In$_{3}$Pd in Immm | MACE-MPA-0 (machine-learned potential) (remark: without LO-TO splitting) | maximum zone-center phonon frequency (no LO-TO splitting): 171 cm-1